{"compound": "ordered SrTe0.75Se0.25", "space_group": "Pm-3m", "method": "DFT (LDA)", "ΔHf [eV per atom]": -1.9}